Calculated properties

When Zn4AgMg [F-43m, no. 216] is calculated with DFT-r2SCAN, the mean atomic volume is 15.4 Å³ per atom.

We ran DFT-r2SCAN on Ga4ZnCu [I4/mcm, no. 140] and found that its mean atomic volume is 16.0 Å³ per atom.

We ran r²SCAN+rVV10 on C15H9BrN2O3S [P-1, no. 2] and found that its mean atomic volume is 11.0 Å³ per atom.

We ran r²SCAN+rVV10 on Tl3TmSb2Se6 [C2/m] and found that its mean atomic volume is 28.1 Å³ per atom.